Calculated properties

Formula; Symmetry; Case; Theory; E_f [eV per atom]; experimental value
BeCo8LaSi4; I4/mcm; -; DFT (r2SCAN); -0.4; -
OsScBa2O6; P4/mmm; -; DFT (r2SCAN); -2.7; -
PbCoLu; P-62m; non-spin-polarized; DFT (r2SCAN); -0.1; -
Co2TiO4; Cmmm; -; r²SCAN+U+rVV10; -2.0; Co2TiO4 (Fd-3m): formation enthalpy -1447 kJ/mol (298 K)
tetragonal palladium sulfide; -; -; r²SCAN+rVV10; -0.5; formation enthalpy -75 kJ/mol
Ni3MnTb4Si4; Pm; -; DFT (r2SCAN); -0.8; -
TlScHfS4; Cmc21; -; r²SCAN+rVV10; -1.6; -
Bi3SnIrBr2; C2/m; -; DFT (PBE); -0.3; -
KCr3S5; P21/m; -; DFT (PBE); -0.9; -
Ni2BiAgO5; Pmc21; -; DFT (r2SCAN); -0.8; -
TiCuAc2O6; P21/c; -; r²SCAN+U; -3.1; -
Cd2Al6Se2S9; P1; -; DFT (r2SCAN); -1.1; -
BaCuTeF; P4/nmm; -; r²SCAN+rVV10; -2.2; -
Cr2O3F; Cc; -; r²SCAN+U+rVV10; -2.4; -
ScLuLi2Te4; P-3m1; -; r²SCAN+rVV10; -1.4; -
LiCaBO3; P-6; -; DFT (r2SCAN); -2.9; -
CrVO5; Cc; -; r²SCAN+U; -2.0; -
MnBaO2; Cmcm; -; r²SCAN+rVV10; -2.5; -
Au7Pd7Tb2; P-42m; -; DFT (r2SCAN); -0.5; -
Fe2CuNaSe3S; P1; -; DFT (r2SCAN); -0.6; -
CdSrGe; P63/mmc; non-spin-polarized; DFT (r2SCAN); -0.6; -
Ta2Hf2Sr2O11; P-1; -; hybrid DFT (HSE06); -3.3; -
stannite MnCu2GeTe4; -; -; DFT (r2SCAN); -0.2; -
WO5P; Pnma; -; r²SCAN+rVV10; -2.3; -